Calculated properties

r2SCAN meta-GGA run on Hf2ZrAlC4 in Pmmm (remark: without LO-TO splitting) finished: highest phonon wavenumber at q = 0 (without LO–TO splitting) = 700 cm⁻¹
rSCAN run on AlAsGeSe in P3m1 finished: direction-averaged hole mass mh (harmonic mean) = 0.382 mₑ